Computed values

r2SCAN run on diamond cubic Si (Fd-3m, #227), C-N pair (C_Si–N_i), defect charge 0, C1 point symmetry finished: ⟨d(N–Si)⟩ (defect N, 3 neighbors, 64-site cell, 1 k-point) = 1.768 angstrom, ⟨d(C–Si)⟩ (defect C, 2 neighbors, 64-site cell, 1 k-point) = 1.951 angstrom, total spin moment m_spin = 1 μ_B